- a-InGaZnO4 cooled at a rate of 270 × 10¹² K/s, O atom (bonded to 2 In and 1 Ga; 3.45 Å from the defect) at interstitial H (charge -1; as a hydroxyl; nearest metals Ga at 2.4 Å, In at 2.5 Å, Zn at 2.5 Å, In at 2.8 Å and In at 2.8 Å): HSE06 on r2SCAN geometries (remark: such values missed their lab check; a learned potential made the glass; metals trap two of the electrons, and in HSE06 such forms are almost never as stable as charge +1; includes a lasting rearrangement of the glass; the sign means little, as η is near 1) oxygen-17 quadrupolar coupling C_Q 3.27 MHz